At the r2SCAN+rVV10//rev-vdW-DF2 level, the reaction cyclo[CH(SiCl)CHCHCHCH]* → cyclo[CH(Si)CHCHCHCH]* + Cl* on Ni/Si-terminated NiSi(111) (remark: not checked against measurements) shows a surface reaction energy ΔE, each adsorbate in its own cell of -0.73 eV.

At the r2SCAN on HSE06 geometries level, interstitial C in diamond cubic Si (space group Fd-3m) (charge +1, spin 1/2, about C2v symmetry, nucleus: Si with 4 Si at 2.35 to 2.36 Å, 7.02 Å from the atom with the most spin, mean of 4 alike) (remark: the isotropic part lacks core polarization) shows a Fermi-contact hyperfine coupling a for silicon-29 of -4.10 MHz and an anisotropic ²⁹Si hyperfine constant b (A∥ = a + 2b) of -0.80 MHz.

At the HSE level, an O vacancy in amorphous In-Ga-Zn oxide (In:Ga:Zn = 2:1:2) (161-atom sample no. 2, Fermi level at the conduction band minimum, against ½O2) (remark: a learned potential made the glass; not checked against measurements) shows a sum of the lowest formation energy and the long-range migration barrier, charge +2 of 3.19 eV.

According to PBEsol at r2SCAN's lattice, a C-site vacancy complexed with a H interstitial defect in 4H-SiC (4H, q = 0, Cs symmetry) has a d_min(H–Si) at the defect (96-atom host supercell, 1 k-point) of 1.618 Å.

At the harmonic transition-state theory on RPBE//rev-vdW-DF2 level, the reaction Si2H6* → 2 SiH3* on Si-terminated C54-TiSi2(111) (remark: no saddle, as the path falls straight to the products; the reactant is unbound in this method, so this means little) shows a decadic logarithm of the forward rate coefficient in s⁻¹ at 200 °C of 4.9, a decadic logarithm of the forward rate coefficient in s⁻¹ at 300 °C of 6.0 and a decadic logarithm of the forward rate coefficient in s⁻¹ at 400 °C of 6.7.

At the RPBE//rev-vdW-DF2 level, the loss of one H atom from adsorbed NH2CH2CH2NH2 to the Al/Ni-terminated NiAl(110) surface, leaving NH2CH2CH2NH* and H* shows an activation energy from the adsorbed reactant of 0.99 eV and a TS energy vs. gas-phase reactant of 0.42 eV.

According to RPBE on r2SCAN geometries, Ag_i migration in tetragonal AlTiN2 (space group I41/amd) (ordered alloy) (remark: not checked against measurements) has a migration barrier in all three dimensions of 1.30 eV and a transition-state solution energy of Ag, highest saddle, vs. elemental bulk Ag of 12.47 eV.

According to r²SCAN, an O atom (bonded to 2 In, 1 Ga and 1 Zn; 2.61 Å from the defect) at interstitial H (charge -1; as H on metal; nearest metals Zn at 1.6 Å, Ga at 1.7 Å, Zn at 3.0 Å, Zn at 3.2 Å and Ga at 3.3 Å) in InGaZnO4 (amorphous) (remark: not checked against measurements; a learned potential made the glass; usually not the lowest form at this charge; without the cell's charged background, about 0.2 eV higher per unit of positive charge; with the core hole its sign may differ) has an initial-state ΔBE(O 1s) vs. the O mean in the defect-free film of -0.15 eV and an initial-state O 1s core-level binding energy shift relative to the same atom in the defect-free structure of -0.20 eV.

According to B2GP-PLYP-D3(BJ)//ωB97X-D3(BJ), gaseous Si2⁺ (quartet, cation of: disilicon) (remark: the doublet is spin-contaminated, so the true gap may differ much) has a ΔE_elec (doublet − quartet) of 0.34 eV.

According to B2GP-PLYP-D3(BJ)//ωB97X-D3(BJ), the dissociative attachment process e + HfF2(NH2) → F⁻ + HfF(NH2) in the gas phase (remark: not checked against measurements; the spin-orbit correction may lower a closed shell slightly too much) has a thermochemical threshold at 0 K of 3.38 eV.

According to r2SCAN+rVV10//rev-vdW-DF2, the loss of one H atom from adsorbed CH3N(CH3)CH2CN(CH2)CH3 to the Al/Co-terminated CoAl(110) surface, leaving CH3N(CH3)CH2CN(CH)CH3* and H* (remark: the same calculation in rev-vdW-DF2 missed its lab check; the slab's lower magnetic state isn't used) has an activation energy from the adsorbed reactant of 0.45 eV.

According to transition-state theory on optB88-vdW//r2SCAN+rVV10, H2 adsorbed on bare Ru(0001) (1.01 nm² cell) (remark: not checked against measurements; the adsorbed molecule has a nearly broken bond) has an Arrhenius activation energy of molecular desorption at 250 °C of 0.38 eV, a log10 k_des (k_des in s⁻¹) for desorption of the intact molecule at 150 °C of 10.1, a log10 k_des (k_des in s⁻¹) for desorption of the intact molecule at 250 °C of 11.0, a log10 k_des (k_des in s⁻¹) for desorption of the intact molecule at 350 °C of 11.6 and a log10 k_des (k_des in s⁻¹) for desorption of the intact molecule at 450 °C of 12.0.

At the r²SCAN level, Ge (Fd-3m) substitutionally doped with 1.4×10²¹ cm⁻³ Te (3.12 at.%) (periodic charge-neutral doping, pristine r2SCAN lattice constants, SOC not included, using the L-valley conduction band edge) (remark: the same calculation in HSE06 missed its lab check; the band edge that is followed isn't the host's outermost in this method) shows a computed bandgap shift upon doping, measured between the host-like band edges of 0.011 eV.

At the rev-vdW-DF2 level, enol-form Hacac on the clean Mo(110) surface (molecular adsorption, coverage 0.89 nm⁻²) (remark: the same calculation in r2SCAN+rVV10 missed its lab check) shows an adsorption energy, negative when adsorption is favourable of -2.56 eV.

According to HSE06 on r2SCAN geometries, a Zn atom (bonded to 4 O; 2.22 Å from the defect) at interstitial H (charge -1; as a hydroxyl; nearest metals Zn at 2.2 Å, In at 2.5 Å, In at 2.6 Å, Ga at 2.7 Å and Zn at 2.7 Å) in amorphous InGaZnO_x (In/Ga/Zn molar ratio 2/2/1) (remark: such values missed their lab check; a learned potential made the glass; metals trap two of the electrons, and in HSE06 such forms are almost never as stable as charge +1; includes a lasting rearrangement of the glass) has a ⁶⁷Zn quadrupolar coupling constant C_Q of -23.7 MHz.

According to HSE06 (partly with r2SCAN force constants) + T-matrix and Boltzmann transport, a substitutional Br impurity at the As site in cubic GaAs (q = +2, defect density 1×10²⁰ cm⁻³, without phonon-carrier scattering) (remark: the same calculation in r2SCAN missed its lab check on dopants that give free carriers; the defect's scattering is probably a little low) has an average phonon-defect scattering rate at 0.5 THz of 0.055 ns⁻¹, an average phonon-defect scattering rate at 1 THz of 1.1 ns⁻¹, an average phonon-defect scattering rate at 1.5 THz of 9.7 ns⁻¹, an average phonon-defect scattering rate at 2 THz of 44 ns⁻¹, an average phonon-defect scattering rate at 3 THz of 55 ns⁻¹ and an average phonon-defect scattering rate at 4 THz of 97 ns⁻¹.